Formula	Symmetry	System	Functional	Remark	Result	experiment
CuAu-ordered CuInSe2	-	-	HSE06	-	computed Eg (direct) 0.577 eV	CuInSe2 (I-42d): band gap 1.04 eV (298 K)
alpha-TiNBr	Pmmn	-1.5% uniaxial strain along [001]	PBE+D3(BJ)	-	d_max from N to its first coordination shell 2.006 Å; mean transverse strain ε_trans 0.090 %	-
γ-GeTe	-	-	PBEsol	doubtful	mean NN distance 2.870 Å; unit-cell edge length a 7.291 Å; smallest separation between any germanium atom and another atom 2.870 Å	-
KLi6Sc	R-3m, No. 166	-	PBE	doubtful: it includes the strain energy of another functional's geometry	enthalpy of formation 0.2 eV/atom	-
MnFePdNi5	P4/mmm, No. 123	-	r2SCAN	-	largest atomic spin magnetic moment 3.804 μ_B	-
HfZr2TiSi4	Pm	+3% biaxial strain in the (001) plane	PBE	-	cell volume per atom 18 Å^3/atom	-
CdNiO2	R-3m	-	PBE+U	-	hole eff. mass (directional harmonic avg.) 1.101 m0; largest atomic spin magnetic moment 1.726 μ_B	-
BaPbZr2O6	Amm2, No. 38	-	SevenNet-l3i5 (machine-learned potential)	-	cell volume per atom 15 Å^3/atom	-